{"compound": "wurtzite GaN", "space_group": "P63mc", "system": "Pb on Ga's site, charge 0, spin 1/2, about C3v symmetry, nucleus: Ga with 4 N at 1.93 to 1.96 Å, 5.26 Å from the atom with the most spin, mean of 3 alike", "method": "PBEsol on HSE06 geometries", "remark": "the isotropic part lacks core polarization", "isotropic hf interaction constant a of ⁶⁹Ga [MHz]": -9.47, "Ga-69 dipolar hyperfine constant A_dip (A∥ = A_iso + 2A_dip) [MHz]": 1.89}